With DFT-HSE06, we obtain for NbO(AsO4) (Pnma) a theoretical band gap of 3.96 eV.